Calculated properties

Crystal & Symmetry & Theory & Volume [Å³ per atom] \\
\hline
HfTi2Pt2NiAl3 & Amm2 & r²SCAN & 15.7 \\